HgPb$_3$SeTe$_3$ (#38) by MACE-MPA-0 (machine-learned potential) → volume per atom 34.9 A^3/atom
Si$_6$CN$_7$ (#6), middle pair by DFT (PBEsol) → E$_{int}$ of the pair (< 0 for attraction) -0.100 eV
Sc$_2$Se$_2$Te (#166), nanosheet, 2 layers by rVV10 → calculated band gap 1.02 eV
Cs2SBr3I3 (R3m) by PET-MAD-S 1.6 (machine-learned potential) → enthalpy of formation -0.99 eV per atom